Q: What does r²SCAN give for an O atom (bonded to 2 In and 1 Zn; 3.81 Å from the defect) at an O vacancy (charge 0; the missing O was bonded to 3 In and 1 Ga; nearest metals In at 2.2 Å, Ga at 2.2 Å, In at 2.4 Å, In at 2.8 Å and In at 3.0 Å) in a-InGaZnO4 at a low density of 5.53 g/cm³ (remark: not checked against measurements; a learned potential made the glass; with the core hole its sign may differ)?
A: The initial-state oxygen 1s core-electron binding energy minus its mean value in the film without defects is -0.38 eV and the change in the atom's initial-state O 1s binding energy on introducing the defect is 0.20 eV.